Calculated properties

r2SCAN predicts that an O atom (bonded to 2 In and 2 Zn; 3.16 Å from the defect) at an O vacancy (charge 0; the missing O was bonded to 3 In and 1 Zn; nearest metals In at 1.5 Å, In at 2.0 Å, In at 2.4 Å, Zn at 2.5 Å and Zn at 3.1 Å) in amorphous InGaZnO4 (remark: such values missed their lab check; a learned potential made the glass) has a ¹⁷O quadrupolar coupling constant C_Q of 3.88 MHz and an EFG asymmetry parameter η of 0.75.